Computed values

crystal, space group, case, method, result
ZrTiIr6, R-3m, 2 + 2 superlattice, r²SCAN, density 17.94 g/cm³; average distance from each atom to its closest neighbor 2.722 Å; length of lattice vector a 5.532 Å; cell length c 27.07 Å; mean separation ⟨d⟩ between titanium and its 12 closest neighbors 2.744 Å; mean separation ⟨d⟩ between zirconium and its 12 closest neighbors 2.787 Å
CaMgSbI, -, "nanosheet, bilayer, 0° twist, I atop Sb", LDA, EA 4.0 eV
lime (calcium oxide), -, -, HSE, reciprocal of the direction-averaged inverse hole effective mass 0.839 mₑ
Mg₂Ga₂S₅, -, nanosheet, rVV10, formation energy from the elements -1.1 eV per atom